Calculated properties

## Si: the Si(001) surface with 1 B, 4 P and 1 H added, structure 4c5c32
PBEsol results
energy from the start: -3.51 eV